Computed values

fluorinated MgO(111), with 13.1 bridging F per nm², after adsorbing 4.4 HF per nm², 0.92 nm² cell
functional: r2SCAN+rVV10
remark: a rebuilt layer, which a real surface needn't reach; from a provisional projection
average F-Mg ICOHP for added F bonded to 4 Mg (at least one of them more than 0.6 Å above the F): -1.04 eV
mean ICOBI per F–Mg bond for added F coordinated to 4 Mg and lying more than 0.6 Å below at least one of them: 0.08